Task: estimate the HSE result for a C–Ti defect pair (C<sub>Si</sub>–Ti<sub>Si</sub>) in 4H-SiC (4H polytype, charge -1, spin 1/2, on the quasi-cubic site of Si and the quasi-cubic site of Si, about C1 symmetry, nucleus: Si with 4 C at 1.84 to 1.90 Å, 3.17 Å from the atom with the most spin) (remark: the isotropic part lacks core polarization).
Answer: ²⁹Si isotropic hyperfine coupling constant -30.5 MHz and anisotropic HF interaction constant b for ²⁹Si (defined by A∥ = a + 2b) -1.35 MHz

Q: What does PBEsol on HSE06 geometries give for substitutional Ir on the Si site (Ir<sub>Si</sub>) in α-quartz SiO<sub>2</sub> in No. 154 (charge -2, spin 1/2, about C1 symmetry, nucleus: Si with 4 O at 1.58 to 1.65 Å, 2.96 Å from the atom with the most spin) (remark: the isotropic part lacks core polarization)?
A: The ²⁹Si isotropic hyperfine coupling constant is -12.7 MHz and the anisotropic HF interaction constant b for ²⁹Si (defined by A∥ = a + 2b) is -1.57 MHz.

Task: estimate the HSE result for a Sn–vacancy defect pair (Sn<sub>Ge</sub>–V<sub>Si</sub>) in zinc-blende SiGe in No. 216 (an ordered alloy, charge +1, spin 1/2, about Cs symmetry, nucleus: Si with 3 Ge at 2.39 to 2.44 Å and 1 Sn at 2.68 Å, 5.86 Å from the atom with the most spin) (remark: sensitive to the k-mesh; the isotropic part lacks core polarization).
Answer: ²⁹Si isotropic hyperfine coupling constant -55.0 MHz and anisotropic HF interaction constant b for ²⁹Si (defined by A∥ = a + 2b) -9.07 MHz

Task: estimate the PBEsol on HSE06 geometries result for an Al–O defect pair (Al<sub>Si</sub>–O<sub>N</sub>) in sinoite (Si<sub>2</sub>N<sub>2</sub>O) (charge +1, spin 1/2, about C1 symmetry, nucleus: Si with 1 O at 1.61 Å and 3 N at 1.70 to 1.78 Å, 1.78 Å from the atom with the most spin) (remark: the isotropic part lacks core polarization).
Answer: ²⁹Si isotropic hyperfine coupling constant 14.6 MHz and anisotropic HF interaction constant b for ²⁹Si (defined by A∥ = a + 2b) 0.10 MHz

Q: What does DD-PBE0 on HSE06 geometries give for interstitial Ir (Ir<sub>i</sub>) in β-Si<sub>3</sub>N<sub>4</sub> (charge -2, spin 1/2, about C3h symmetry, nucleus: Si with 4 N at 1.73 to 1.75 Å, 3.09 Å from the atom with the most spin, mean of 6 alike) (remark: this charge is never the stable one; the isotropic part lacks core polarization)?
A: The ²⁹Si isotropic hyperfine coupling constant is 2.10 MHz and the anisotropic HF interaction constant b for ²⁹Si (defined by A∥ = a + 2b) is -0.34 MHz.

Q: What does PBEsol on HSE06 geometries give for a Zn–Li defect pair (Zn<sub>Si</sub>–Li<sub>i</sub>) in diamond cubic Si in No. 227 (charge 0, spin 1/2, about C1 symmetry, nucleus: Si with 3 Si at 2.33 to 2.37 Å, 1 Zn at 2.50 Å and 1 Li at 2.68 Å, with the most spin) (remark: probably depends on the cell's size; the isotropic part lacks core polarization)?
A: The ²⁹Si isotropic hyperfine coupling constant is -42.9 MHz and the anisotropic HF interaction constant b for ²⁹Si (defined by A∥ = a + 2b) is -14.7 MHz.

Task: estimate the DD-PBE0 on HSE06 geometries result for Al on Si's site next to F on O's site in HfSiO4 in I41/amd (charge +1, spin 1/2, about C1 symmetry, nucleus: Si with 4 O at 1.63 Å, 3.28 Å from the atom with the most spin) (remark: the isotropic part lacks core polarization).
Answer: ²⁹Si isotropic hyperfine coupling constant 2.08 MHz and anisotropic HF interaction constant b for ²⁹Si (defined by A∥ = a + 2b) -0.33 MHz